Task: estimate the optB88-vdW on rev-vdW-DF2 geometries result for an ordered monolayer of the thiol C12H23F3S (R-SH → RS* + ½ H2, R = 12,12,12-trifluorododecyl) on bare Cu(111) (4.55 molecules per nm², 1 per cell) (remark: this kind of calculation missed its lab check; without the metal adatoms that real thiolates bind; such changes were mostly too negative; noisy by about 0.05 eV).
Answer: work function shift relative to the uncoated surface 0.12 eV

Q: What does rev-vdW-DF2 give for an ordered monolayer of the thiol C11H22S (R-SH → RS* + ½ H2, R = undec-10-enyl) on bare W(110) (4.72 molecules per nm², 1 per cell) (remark: this kind of calculation missed its lab check; such changes were mostly too negative)?
A: The work function shift relative to the uncoated surface is -1.89 eV.

Q: What does BEEF-vdW on rev-vdW-DF2 geometries give for an ordered monolayer of the sulfonic acid C8H18O3S (R-SO3H → RSO3* + H*, R = octyl, H* on a surface anion) on bare anatase TiO2(101) (5.17 molecules per nm², 2 per cell) (remark: this kind of calculation missed its lab check; such changes were mostly too negative)?
A: The ΔWF upon coating (vacuum-level offset, band bending not included) is -0.81 eV.

Q: What does r2SCAN+rVV10 on rev-vdW-DF2 geometries give for an ordered monolayer of the thiol C8H18S (R-SH → RS* + H*, R = octyl, H* on a surface anion) on bare wurtzite ZnO(10-10) (2.98 × 10¹⁴ molecules/cm², 1 per cell) (remark: this kind of calculation missed its lab check; such changes were mostly too negative)?
A: The ΔWF upon coating (vacuum-level offset, band bending not included) is -1.16 eV.

Q: What does BEEF-vdW on rev-vdW-DF2 geometries give for an ordered monolayer of the carboxylic acid C13H23F3O2 (R-COOH → RCOO* + ½ H2, R = 12,12,12-trifluorododecyl) on bare (0001)-oriented ruthenium surface (4.54 × 10¹⁴ molecules/cm², 2 per cell) (remark: this kind of calculation missed its lab check; such changes were mostly too negative)?
A: The work function shift relative to the uncoated surface is 0.57 eV.

Q: What does r2SCAN+rVV10 on rev-vdW-DF2 geometries give for an ordered monolayer of the carboxylic acid C19H38O2 (R-COOH → RCOO* + H*, R = octadecyl, H* on a surface anion) on bare m-HfO₂(-111) surface (2.29 × 10¹⁴ molecules/cm², 1 per cell) (remark: this kind of calculation missed its lab check; such changes were mostly too negative)?
A: The ΔWF upon coating (vacuum-level offset, band bending not included) is -1.44 eV.

Q: What does BEEF-vdW on rev-vdW-DF2 geometries give for an ordered monolayer of the aminosilane C15H35NSi (O-H* + R-SiMe2(NMe2) → O-SiMe2R* + HNMe2, R = undecyl) on (0001)-oriented alpha-quartz SiO₂ substrate with 9.7 geminal surface hydroxyls per nm² (3.25 × 10¹⁴ molecules/cm², 2 per cell) (remark: this kind of calculation missed its lab check; such changes were mostly too negative)?
A: The ΔWF upon coating (vacuum-level offset, band bending not included) is -1.32 eV.

Task: estimate the r2SCAN+rVV10 on rev-vdW-DF2 geometries result for an ordered monolayer of the thiol C12H10S (R-SH → RS* + ½ H2, R = biphenyl-4-yl) on pristine TiN(100) (3.74 × 10¹⁴ molecules/cm², 1 per cell) (remark: this kind of calculation missed its lab check; such changes were mostly too negative).
Answer: work function shift relative to the uncoated surface 1.02 eV

Task: estimate the r2SCAN+rVV10 on rev-vdW-DF2 geometries result for an ordered monolayer of the silanetriol C6H8O3Si (O-H* + R-Si(OH)3 → O-Si(OH)2R* + H2O, R = phenyl) on hydroxyl-covered (0001) plane of α-phase Al₂O₃ with 15.3 × 10¹⁴ bridging OH groups per cm² (3.41 × 10¹⁴ molecules/cm², 2 per cell) (remark: this kind of calculation missed its lab check; such changes were mostly too negative; the silanes aren't cross-linked).
Answer: ΔWF upon coating (vacuum-level offset, band bending not included) 0.35 eV

Task: estimate the BEEF-vdW on rev-vdW-DF2 geometries result for an ordered monolayer of the amine C8H19N (R-NH2 → RNH2*, R = octyl) on bare (110)-oriented molybdenum surface (3.58 × 10¹⁴ molecules/cm², 1 per cell) (remark: this kind of calculation missed its lab check; such changes were mostly too negative).
Answer: work function shift relative to the uncoated surface -2.20 eV

Task: estimate the rev-vdW-DF2 result for an ordered monolayer of the sulfonic acid C10H5F17O3S (R-SO3H → RSO3* + H*, R = 1H,1H,2H,2H-perfluorodecyl, H* on a surface anion) on pristine Cu₂O(111) (1.61 × 10¹⁴ molecules/cm², 1 per cell) (remark: this kind of calculation missed its lab check; such changes were mostly too negative; a non-stoichiometric surface may be more stable; includes a rearrangement of the surface).
Answer: ΔWF upon coating (vacuum-level offset, band bending not included) 0.19 eV

Q: What does BEEF-vdW on rev-vdW-DF2 geometries give for an ordered monolayer of the sulfonic acid C8H18O3S (R-SO3H → RSO3* + ½ H2, R = octyl) on bare (0001)-oriented cobalt surface (4.76 × 10¹⁴ molecules/cm², 1 per cell) (remark: this kind of calculation missed its lab check; such changes were mostly too negative)?
A: The work function shift relative to the uncoated surface is -0.61 eV.